Calculations on a Ga atom (with a share of the trapped electrons; neighbours O at 1.87, 1.88 and 1.93 Å; nearest metal Ga at 2.41 Å; 3.5 Å from the defect) at interstitial H (charge -1; as a hydroxyl; nearest metals Ga at 2.3 Å, Ga at 2.5 Å, Ga at 2.6 Å, Ga at 2.7 Å and Ga at 2.9 Å) in indium gallium oxide (amorphous, 1 In per 5 Ga) with HSE06 ΔSCF on r²SCAN geometries (remark: not checked against measurements; a learned potential made the glass; metals trap two of the electrons, and in HSE06 such forms are almost never as stable as charge +1; includes a lasting rearrangement of the glass; without the cell's charged background, about 0.2 eV higher per unit of positive charge) yield a Ga 2p binding energy relative to the average for gallium in the defect-free film of -0.82 eV.

With HSE06 ΔSCF on r²SCAN geometries, we obtain for a Ga atom (neighbours O at 1.82, 1.82 and 1.87 Å; H at 1.66 Å; nearest metal Ga at 3.05 Å; 1.66 Å from the defect) at an O vacancy holding one H (charge +1; as H on metal; the missing O was bonded to 2 Ga and 1 Zn; nearest metals Ga at 1.8 Å, Zn at 2.0 Å, Ga at 2.8 Å, Ga at 3.5 Å and Ga at 3.6 Å) in gallium zinc oxide (amorphous, 1 Ga per 1 Zn) (remark: not checked against measurements; a learned potential made the glass; without the cell's charged background, about 0.2 eV higher per unit of positive charge) a Ga 2p binding energy relative to the average for gallium in the defect-free film of 0.44 eV.

With LAK ΔSCF on r²SCAN geometries, we obtain for a Ga atom (with a share of the trapped electrons; neighbours O at 1.87, 1.89 and 1.89 Å; nearest metal Ga at 2.41 Å; 3.21 Å from the defect) at interstitial H (charge -1; as a hydroxyl; nearest metals Ga at 2.4 Å, Ga at 2.6 Å, Ga at 2.6 Å, Ga at 2.7 Å and Ga at 2.8 Å) in amorphous Ga2O3 (remark: not checked against measurements; a learned potential made the glass; metals trap two of the electrons; includes a lasting rearrangement of the glass; without the cell's charged background, about 0.2 eV higher per unit of positive charge) a Ga 2p binding energy relative to the average for gallium in the defect-free film of -0.78 eV.

Calculations on a Cd_Ga center in zinc-blende GaAs (charge -1, atom: Ga with 4 As at 2.41 to 2.47 Å, 4.0 Å from the defect) with r²SCAN ΔSCF (remark: such values missed their lab check, which had only other elements; one k-point can split like atoms by about 0.3 eV) yield an E_B(Ga 2p) − E_B(Ga 2p, perfect crystal) of -0.28 eV, a Ga 2p initial-state CLS vs. defect-free bulk of -0.28 eV and a ΔE_B(Ga 2p) due to final-state effects (vs. the pristine host) of 0.00 eV.

With HSE06 ΔSCF on r²SCAN geometries, we obtain for a Ga atom (neighbours O at 1.80, 1.87 and 1.90 Å; H at 1.60 Å; nearest metal Ga at 2.83 Å; 1.6 Å from the defect) at an O vacancy holding one H (charge +1; as H on metal; the missing O was bonded to 2 Ga and 2 Zn; nearest metals Ga at 1.7 Å, Ga at 2.2 Å, Zn at 2.5 Å, Zn at 2.5 Å and Zn at 2.9 Å) in amorphous Ga-Zn oxide (Ga:Zn = 2:1) (remark: not checked against measurements; a learned potential made the glass; without the cell's charged background, about 0.2 eV higher per unit of positive charge) a Ga 2p binding energy relative to the average for gallium in the defect-free film of 0.13 eV.

With r²SCAN ΔSCF, we obtain for a Ga atom (neighbours O at 1.76, 1.78 and 1.80 Å; nearest metal Zn at 3.00 Å; 2.09 Å from the defect) at an O vacancy (charge +2; the missing O was bonded to 2 Ga and 1 Zn; nearest metals Ga at 2.1 Å, Zn at 2.6 Å, Zn at 3.0 Å, Ga at 3.3 Å and Zn at 3.4 Å) in gallium zinc oxide (amorphous, 1 Ga per 5 Zn) (remark: not checked against measurements; a learned potential made the glass; without the cell's charged background, about 0.2 eV higher per unit of positive charge) a Ga 2p binding energy relative to the average for gallium in the defect-free film of 1.14 eV.

Calculations on a Ga atom (neighbours O at 1.80, 1.83 and 1.87 Å; H at 1.64 Å; nearest metal Zn at 3.12 Å; 1.64 Å from the defect) at an O vacancy holding one H (charge +1; as H on metal; the missing O was bonded to 3 In and 1 Ga; nearest metals Ga at 1.9 Å, In at 2.3 Å, In at 2.5 Å, In at 2.8 Å and In at 3.5 Å) in amorphous multicomponent oxide with In, Ga and Zn cations in a mole ratio of 10:1:1 with r²SCAN ΔSCF (remark: not checked against measurements; a learned potential made the glass; without the cell's charged background, about 0.2 eV higher per unit of positive charge) yield a Ga 2p binding energy relative to the average for gallium in the defect-free film of 0.30 eV.

With LAK ΔSCF on r²SCAN geometries, we obtain for a Ga atom (neighbours O at 1.83, 1.88 and 1.96 Å; H at 1.54 Å; nearest metal Ga at 2.81 Å; 1.54 Å from the defect) at interstitial H (charge -1; as H on metal; nearest metals Ga at 1.5 Å, Ga at 2.6 Å, Ga at 2.6 Å, In at 2.9 Å and Zn at 3.2 Å) in amorphous multicomponent oxide with In, Ga and Zn cations in a mole ratio of 1:4:1 (remark: not checked against measurements; a learned potential made the glass; usually not the lowest form at this charge; includes a lasting rearrangement of the glass; without the cell's charged background, about 0.2 eV higher per unit of positive charge) a Ga 2p binding energy relative to the average for gallium in the defect-free film of -0.08 eV.

With HSE06 ΔSCF on r²SCAN geometries, we obtain for a Ga atom (with a share of the trapped electrons; neighbours O at 1.91, 1.93 and 1.97 Å; nearest metal Zn at 2.42 Å; 3.77 Å from the defect) at interstitial H (charge -1; as a hydroxyl; nearest metals Zn at 2.5 Å, In at 2.6 Å, In at 2.7 Å, In at 2.7 Å and In at 2.7 Å) in a-InGaZnO4 obtained at a quenching rate of 3 K ps⁻¹ (remark: not checked against measurements; a learned potential made the glass; metals trap two of the electrons, and in HSE06 such forms are almost never as stable as charge +1; includes a lasting rearrangement of the glass; without the cell's charged background, about 0.2 eV higher per unit of positive charge) a Ga 2p binding energy relative to the average for gallium in the defect-free film of -0.64 eV.

Calculations on a Ga atom (with a share of the trapped electrons; neighbours O at 1.89, 1.90 and 1.94 Å; nearest metal In at 2.66 Å; 1.97 Å from the defect) at an O vacancy holding one H (charge -1; as H on metal; the missing O was bonded to 1 In and 2 Ga; nearest metals Ga at 2.0 Å, Ga at 2.2 Å, In at 2.3 Å, In at 2.8 Å and In at 3.5 Å) in amorphous In-Ga oxide (In:Ga = 1:1) with HSE06 ΔSCF on r²SCAN geometries (remark: not checked against measurements; a learned potential made the glass; metals trap two of the electrons, and in HSE06 such forms are almost never as stable as charge +1; includes a lasting rearrangement of the glass; without the cell's charged background, about 0.2 eV higher per unit of positive charge) yield a Ga 2p binding energy relative to the average for gallium in the defect-free film of -0.57 eV.

With r²SCAN ΔSCF, we obtain for a Ga atom (with a share of the trapped electrons; neighbours O at 1.85, 1.96 and 1.98 Å; nearest metal In at 2.73 Å; 2.54 Å from the defect) at interstitial H (charge -1; as a hydroxyl; nearest metals Ga at 2.4 Å, Ga at 2.5 Å, Ga at 2.5 Å, In at 2.9 Å and Ga at 3.2 Å) in indium gallium oxide (amorphous, 1 In per 2 Ga) (remark: not checked against measurements; a learned potential made the glass; metals trap two of the electrons, and in HSE06 such forms are almost never as stable as charge +1; without the cell's charged background, about 0.2 eV higher per unit of positive charge) a Ga 2p binding energy relative to the average for gallium in the defect-free film of -0.80 eV.

With HSE06 ΔSCF on r²SCAN geometries, we obtain for a Ga atom (neighbours O at 1.85, 1.87, 1.88, 2.08 and 2.14 Å; nearest metal In at 2.99 Å) in amorphous multicomponent oxide with In, Ga and Zn cations in a mole ratio of 1:2:1 (pristine structure from quench run 7) (remark: not checked against measurements; a learned potential made the glass) a Ga 2p binding energy relative to the average for gallium in the defect-free film of 0.06 eV.

Calculations on a Ga atom (with a share of the trapped electrons; neighbours O at 1.87, 2.02 and 2.03 Å; nearest metal Zn at 2.43 Å; 2.48 Å from the defect) at interstitial H (charge -1; as a hydroxyl; nearest metals Ga at 2.5 Å, Zn at 2.5 Å, Zn at 2.6 Å, Ga at 2.7 Å and In at 2.9 Å) in amorphous multicomponent oxide with In, Ga and Zn cations in a mole ratio of 1:3:2 with r²SCAN ΔSCF (remark: not checked against measurements; a learned potential made the glass; metals trap two of the electrons, and in HSE06 such forms are almost never as stable as charge +1; includes a lasting rearrangement of the glass; without the cell's charged background, about 0.2 eV higher per unit of positive charge) yield a Ga 2p binding energy relative to the average for gallium in the defect-free film of -0.60 eV.

Calculations on a Ga atom (bonded to 3 N at 1.91 to 1.93 Å and 1 F at 1.91 Å; bonded to the added F; 1.1 Å into the GaN from the interface at the Ga face (0001) of GaN) at an O vacancy with added 2 F (charge 0; 0.7 Å into the amorphous Al2O3 from the interface at the Ga face (0001) of GaN) in a stack of Al2O3/GaN(0001) with PBEsol ΔSCF on HSE06 geometries (remark: atoms' shifts narrowly missed their lab check; one small model of the interface; the glass has partly ordered) yield a ΔBE(Ga 2p) vs. the interior average of defect-free GaN of 0.48 eV, an initial-state contribution to the Ga 2p core-level shift relative to the mean line position inside defect-free GaN of 0.15 eV and a screening part of ΔBE(Ga 2p) vs. avg. BE inside defect-free GaN of 0.33 eV.

With LAK ΔSCF on r²SCAN geometries, we obtain for a Ga atom (with a share of the trapped electrons; neighbours O at 1.90, 1.97 and 1.97 Å; nearest metal In at 3.06 Å; 1.5 Å from the defect) at an O vacancy (charge 0; the missing O was bonded to 2 In and 1 Ga; nearest metals Ga at 1.5 Å, In at 1.9 Å, In at 2.4 Å, In at 3.2 Å and Ga at 3.3 Å) in indium gallium oxide (amorphous, 2 In per 1 Ga) (remark: not checked against measurements; a learned potential made the glass) a Ga 2p binding energy relative to the average for gallium in the defect-free film of -0.38 eV.

With LAK ΔSCF on r²SCAN geometries, we obtain for a Ga atom (with a share of the trapped electrons; neighbours O at 1.86, 1.87 and 1.92 Å; nearest metal Ga at 2.62 Å; 1.56 Å from the defect) at an O vacancy (charge 0; the missing O was bonded to 3 Ga and 1 Zn; nearest metals Ga at 1.6 Å, Ga at 1.7 Å, Ga at 2.1 Å, Zn at 2.4 Å and Ga at 3.1 Å) in gallium zinc oxide (amorphous, 1 Ga per 2 Zn) (remark: not checked against measurements; a learned potential made the glass) a Ga 2p binding energy relative to the average for gallium in the defect-free film of -0.24 eV.

Calculations on a Ga atom (bonded to 3 N at 1.94 Å; 2.0 Å from the defect's centre; 3.5 Å into the Al0.25Ga0.75N from the interface at the N face (000-1) of GaN) at an N vacancy (charge +1; 4.1 Å into the Al0.25Ga0.75N from the interface at the N face (000-1) of GaN) in a stack of Al0.25Ga0.75N grown pseudomorphically on GaN(0001) with PBEsol ΔSCF on HSE06 geometries (remark: atoms' shifts narrowly missed their lab check; one small model of the interface; the alloy is an ordered stand-in; includes this model's interface dipole) yield a ΔBE(Ga 2p) vs. the interior average of defect-free GaN of 0.54 eV, an initial-state contribution to the Ga 2p core-level shift relative to the mean line position inside defect-free GaN of 0.91 eV and a screening part of ΔBE(Ga 2p) vs. avg. BE inside defect-free GaN of -0.37 eV.

Calculations on a Ga atom (neighbours O at 1.82, 1.83, 1.84 and 1.93 Å; nearest metal In at 3.10 Å; 2.08 Å from the defect) at an O vacancy (charge +2; the missing O was bonded to 1 In, 1 Ga and 1 Zn; nearest metals Ga at 2.1 Å, Zn at 2.1 Å, In at 2.2 Å, Ga at 3.1 Å and Ga at 3.3 Å) in amorphous multicomponent oxide with In, Ga and Zn cations in a mole ratio of 3:2:1 with HSE06 ΔSCF on r²SCAN geometries (remark: not checked against measurements; a learned potential made the glass; without the cell's charged background, about 0.2 eV higher per unit of positive charge) yield a Ga 2p binding energy relative to the average for gallium in the defect-free film of 0.59 eV.

With r²SCAN ΔSCF on HSE06 geometries, we obtain for a Ga atom (bonded to 2 O at 1.81 to 1.85 Å, 1 N at 2.20 Å and 1 Si at 2.48 Å; 1.3 Å from the defect's centre; 1.4 Å into the amorphous SiO2 from the interface at the N face (000-1) of GaN) at an O vacancy (charge 0; 1.7 Å into the amorphous SiO2 from the interface at the N face (000-1) of GaN) in a stack of SiO2/GaN structure with polar interfaces (remark: atoms' shifts narrowly missed their lab check; one small model of the interface; includes this model's interface dipole) a ΔBE(Ga 2p) vs. the interior average of defect-free GaN of -0.23 eV.

Calculations on a Ga atom (bonded to 3 N at 1.95 to 2.07 Å and 1 Si at 2.40 Å; 1.8 Å from the defect's centre; 0.6 Å into the Al0.25Ga0.75N from the interface at the metal face (0001) of Al0.25Ga0.75N) at an N vacancy (charge -1; 1.2 Å into the amorphous Si3N4 from the interface at the metal face (0001) of Al0.25Ga0.75N) in a stack of Si3N4/Al0.25Ga0.75N structure with polar interfaces with r²SCAN ΔSCF on HSE06 geometries (remark: atoms' shifts narrowly missed their lab check; one small model of the interface) yield a ΔE_B(Ga 2p) relative to the same atom in the defect-free system of -0.50 eV.

Calculations on the Pt_Si-Ga_Si associate in diamond cubic Si (Fd-3m, #227) (charge -1, atom: Ga with 3 Si at 2.39 to 2.41 Å and 1 Pt at 2.49 Å, part of the defect) with PBEsol ΔSCF on r²SCAN geometries (remark: such values missed their lab check, which had only other elements; the ground state's spin is unsure; one k-point can split like atoms by about 0.3 eV) yield a Ga 2p core-level binding energy shift relative to substitutional Ga on the Si site in charge state -1 of 0.29 eV.

Calculations on a Ga atom (neighbours O at 1.79, 1.85, 1.86 and 1.90 Å; nearest metal In at 2.99 Å; 2.53 Å from the defect) at interstitial H (charge +1; as a hydroxyl; nearest metals Ga at 2.5 Å, In at 2.7 Å, Zn at 2.7 Å, Zn at 2.7 Å and Zn at 2.9 Å) in amorphous multicomponent oxide with In, Ga and Zn cations in a mole ratio of 1:1:2 with HSE06 ΔSCF on r²SCAN geometries (remark: not checked against measurements; a learned potential made the glass; without the cell's charged background, about 0.2 eV higher per unit of positive charge) yield a Ga 2p binding energy relative to the average for gallium in the defect-free film of 0.44 eV.

With PBEsol ΔSCF on r²SCAN geometries, we obtain for Ga on Sb's site next to interstitial H in zinc-blende GaSb (F-43m) (charge -1, atom: Ga with 1 H at 1.71 Å and 3 Ga at 2.42 Å, part of the defect) (remark: such values missed their lab check, which had only other elements; one k-point can split like atoms by about 0.3 eV) an E_B(Ga 2p) − E_B(Ga 2p, perfect crystal) of -0.90 eV.

Calculations on a Ga atom (bonded to 3 N at 1.94 to 1.97 Å; 1.9 Å from the defect's centre; 4.0 Å into the GaN from the interface at the N face (000-1) of GaN) at an N vacancy (charge +1; 3.3 Å into the GaN from the interface at the N face (000-1) of GaN) in a stack of Si3N4/GaN structure with polar interfaces with r²SCAN ΔSCF on HSE06 geometries (remark: atoms' shifts narrowly missed their lab check; one small model of the interface) yield a ΔE_B(Ga 2p) relative to the same atom in the defect-free system of 0.32 eV.